Computed values

compound & method & energy relative to the starting structure [eV] \\
\hline
Si: the Si(001) surface with 3 Si added, structure 254ee4 & PBEsol & 0.24 \\